Formula & Space group & Theory & Remark & Alloy formation enthalpy from the P42/mnm parent compounds PbO$_{2}$ and HfO$_{2}$ [meV per atom] \\
\hline
HfPb3O8 & Immm & r2SCAN+rVV10 & doubtful: the cell and its end members may not have kept one structure & 19.07 \\